CdIn4Sb4Se [Cm], neutral Sb-on-In antisite (site 4 of 4), 30-atom cell, from the pure elements
functional: HSE06
remark: doubtful: it includes the strain energy of another functional's geometry
defect formation energy: 1.86 eV

Zr4NbCN4 [R-3m], neutral Zr vacancy (next to 6 N), 30-atom cell, from the pure elements
functional: SevenNet-l3i5 (machine-learned potential)
defect formation energy: 2.88 eV

Pd<sub>3</sub>Ba<sub>8</sub>P [#166], neutral P<sub>Pd</sub>, supercell size: 24 atoms, reference: pure elements
functional: HSE06
remark: doubtful: it includes the strain energy of another functional's geometry
defect formation energy: -1.33 eV

Ga<sub>5</sub>MoSc<sub>2</sub> [#107], neutral Mo<sub>Ga</sub> (10-fold site), supercell size: 32 atoms, reference: pure elements
functional: GGA-PBEsol
defect formation energy: 0.89 eV

GaInScN<sub>3</sub> [#156], neutral V<sub>Sc</sub> (site 1 of 2), supercell size: 36 atoms, reference: pure elements
functional: SevenNet-0+D3(BJ) (machine-learned potential)
defect formation energy: 8.90 eV

GaZnMg<sub>6</sub> [#12], neutral B<sub>i</sub>, supercell size: 32 atoms, reference: pure elements
functional: GGA-PBEsol
defect formation energy: 1.03 eV

SnCr<sub>4</sub>Se<sub>8</sub> [#166], neutral V<sub>Se</sub> (site 2 of 2), supercell size: 26 atoms, reference: pure elements
functional: r²SCAN
remark: doubtful: it includes the strain energy of another functional's geometry
defect formation energy: 1.47 eV

K2LiAs [Cmcm], neutral K vacancy, 32-atom cell, from the pure elements
functional: GGA-PBEsol
defect formation energy: 1.50 eV

Bi<sub>2</sub>Sn<sub>3</sub>PdSr<sub>3</sub> [#157], neutral V<sub>Sr</sub>, supercell size: 27 atoms, reference: pure elements
functional: HSE06
remark: doubtful: it includes the strain energy of another functional's geometry
defect formation energy: 2.50 eV

In2AlTe4 [I-42m], neutral Te vacancy, 28-atom cell, from the pure elements
functional: r²SCAN
defect formation energy: 1.00 eV

Ge<sub>5</sub>Si<sub>2</sub>C [#8], neutral Si<sub>C</sub>, supercell size: 32 atoms, reference: pure elements
functional: GGA-PBEsol
remark: doubtful: it relaxed to a cell whose proportions differ from the given one's by over 8%
defect formation energy: -1.97 eV

Rb2O [R-3m], neutral Rb vacancy (site 2 of 2), 24-atom cell, Rb-rich
functional: PET-OMat-S (machine-learned potential)
defect formation energy: 1.73 eV

Sn<sub>4</sub>PbSe<sub>5</sub> [#12], neutral V<sub>Se</sub> (next to 1 Pb and 5 Sn), supercell size: 30 atoms, reference: pure elements
functional: TM
remark: doubtful: it includes the strain energy of another functional's geometry
defect formation energy: 2.22 eV

Ba5Ag3 [Fmmm], neutral He interstitial, 32-atom cell, Ba-rich
functional: GGA-PBEsol
defect formation energy: 0.69 eV

V<sub>2</sub>CS [#166], neutral v<sub>C</sub>, supercell size: 28 atoms, reference: pure elements
functional: LDA
remark: doubtful: it includes the strain energy of another functional's geometry
defect formation energy: 2.65 eV

Ga3BN2P2 [P3m1], neutral Ga vacancy (site 2 of 3), 32-atom cell, from the pure elements
functional: r²SCAN
defect formation energy: 0.96 eV